At the r²SCAN level, YScGa6 (space group P-6m2) shows a V$_{zz}$ at the Y nucleus of 0.57 ×10²¹ V/m², an yttrium electric field gradient (EFG) asymmetry parameter of 0.00, a V$_{zz}$ at the Sc nucleus of -0.25 ×10²¹ V/m², a scandium electric field gradient (EFG) asymmetry parameter of 0.00, a size of the Sc NMR quadrupolar coupling C$_Q$ of 1.32 MHz and a highest-frequency Sc NQR line of 0.282 MHz. At the r²SCAN level, TiMnFeGe (space group No. 216) shows a magnetisation μ$_{0M}$ of 1.01 T and a P(E$_F$) of -22 %.